Computed values

Compound, System, Theory, Remark, Result
Ge on Si's site with added H near the interface of nitrided SiO2 on the polar faces of 4H-SiC, "4H-SiC (0001) Si-face/SiO2 after nitridation, interface 1, 3.2 Å into the 4H-SiC", HISS, one site in one model; not checked against measurements, passivation reaction energy (negative if exothermic) exchanging atoms with H2 molecules (Fermi level at mid-gap of 4H-SiC) 1.68 eV
an O vacancy with added H near the interface of amorphous HfO2 on amorphous Al2O3, 0.9 Å into the amorphous HfO2 from interface 1, DFT-r2SCAN, one site in one model; the defect moves or rebonds away from this site; a lower structure may be missing; the passivant doesn't stay bonded at the defect; includes a wider rearrangement of the stack; not checked against measurements, passivation reaction energy (negative if exothermic) exchanging atoms with H2 molecules (Fermi level at mid-gap of amorphous HfO2) -0.02 eV
O-deficient site (V_O) with added H close to the a-La2O3/a-SiO2 interface, at a depth of 0.3 Å in amorphous SiO2 from interface 1, HISS, one site in one model; not checked against measurements, passivation reaction energy (negative if exothermic) exchanging atoms with H2 molecules (Fermi level at mid-gap of amorphous La2O3) -1.37 eV
Al on Zn's site with added H near the interface of amorphous Al2O3 on ZnO(11-20), "within ZnO, 2.3 Å from interface no. 1", DFT-r2SCAN, one site in one model; not checked against measurements, passivation reaction energy (negative if exothermic) exchanging atoms with H2 molecules (Fermi level at mid-gap of ZnO) -0.45 eV
B on Si's site with added H near the interface of Si4O5N2 on Si(001), 7.7 Å into the Si from interface 1, DFT-HSE06, one site in one model; not checked against measurements, passivation reaction energy (negative if exothermic) exchanging atoms with H2 molecules (Fermi level at mid-gap of Si) 0.47 eV
H-decorated As vacancy near the Al2O3 interface on the As-terminated GaAs(001) surface, "0.7 Å deep in GaAs, interface 1, top As-terminated GaAs(001)/Al2O3 interface", DFT-r2SCAN, one site in one model; includes a wider rearrangement of the stack; the defect moves or rebonds away from this site; its depth differs with its charge; not checked against measurements, passivation reaction energy (negative if exothermic) exchanging atoms with H2 molecules (Fermi level at mid-gap of GaAs) -0.68 eV
O vacancy with added H near the interface of amorphous Al2O3 on SnO(001), at a depth of 1.1 Å in amorphous Al2O3 from interface 1, HISS, one site in one model; a nearby site is lower; a lower state of another sort isn't counted; not checked against measurements, passivation reaction energy (negative if exothermic) exchanging atoms with H2 molecules (Fermi level at mid-gap of SnO) -0.96 eV
"O-deficient site (V_O) with 2 H added, close to the a-Al2O3/a-SiO2 interface", at a depth of 1.7 Å in amorphous SiO2 from interface 1, DFT-r2SCAN, one site in one model; not checked against measurements, passivation reaction energy (negative if exothermic) exchanging atoms with H2 molecules (Fermi level at mid-gap of amorphous Al2O3) -0.57 eV